First-principles data

Re3Mn3In2C2 (P-4m2) by PET-OMat-S (machine-learned potential) (remark: not the ground state) -> lowest ω_opt(Γ) (< 0 if imaginary) 70.74 cm^-1
B6P (R-3m), +2% biaxial strain in the (10-10) plane, other dimensions held by GGA-PBEsol -> lowest ω_opt(Γ) (< 0 if imaginary) 322.2 cm^-1, average high-frequency dielectric constant 7.646, n_avg (long-wavelength limit, mean over directions) 2.765; vs measured: unstrained B6P (R-3m): refractive index = 2.8 (at 589 nm, in the basal plane, 300 K)
cubic HfAuAl (F4̄3m) by GGA-PBEsol -> lowest ω_opt(Γ) (< 0 if imaginary) 163.6 cm^-1
cubic YHg (Pm3̄m), -2% (001) biaxial strain by r²SCAN -> lowest ω_opt(Γ) (< 0 if imaginary) 101.5 cm^-1
monoclinic Sc₅InN₆ (P2/m) by PET-MAD-S 1.6 (machine-learned potential) -> lowest ω_opt(Γ) (< 0 if imaginary) 136.0 cm^-1
rutile TiO₂ by r²SCAN -> lowest ω_opt(Γ) (< 0 if imaginary) 76.95 cm^-1
rocksalt ScAs (Fm3̄m), (001) plane strained biaxially by +2%, remaining dimensions unchanged by DFT-LDA -> lowest ω_opt(Γ) (< 0 if imaginary) 229.1 cm^-1
wurtzite GaN (P63mc), +1.5% biaxial strain in the (11-20) plane by Stillinger-Weber (force field) -> lowest ω_opt(Γ) (< 0 if imaginary) 171.2 cm^-1
hexagonal diamond Si (P6₃/mmc) by DFT-LDA -> lowest ω_opt(Γ) (< 0 if imaginary) 95.14 cm^-1
tetragonal K₃ZnCl₅ (I4/mcm) by PET-OMat-S (machine-learned potential) -> lowest ω_opt(Γ) (< 0 if imaginary) 10.16 cm^-1
tetragonal In₂AlSbAs₂ (I4̄m2) by GGA-PBE -> lowest ω_opt(Γ) (< 0 if imaginary) 40.94 cm^-1
ScAlN2 (P3m1), +1.5% biaxial strain in the (0001) plane by GGA-PBE -> lowest ω_opt(Γ) (< 0 if imaginary) 215.2 cm^-1, average high-frequency dielectric constant 5.899
tetragonal MgAl₂HfO₆ (P4/mmm) by MACE-MPA-0 (machine-learned potential) -> lowest ω_opt(Γ) (< 0 if imaginary) -199.7 cm^-1
GaAs, +4.5% [110]/[001] shear strain by GFN1-xTB (tight binding) -> lowest ω_opt(Γ) (< 0 if imaginary) 203.6 cm^-1
rhombohedral Cs₂HF (R3̄m), [0001] axis strained by +2.4%, remaining dimensions unchanged by GGA-PBE -> lowest ω_opt(Γ) (< 0 if imaginary) 34.14 cm^-1
rhombohedral HgIn (R3̄m), -2.4% (0001) biaxial strain by GGA-PBEsol -> lowest ω_opt(Γ) (< 0 if imaginary) 61.63 cm^-1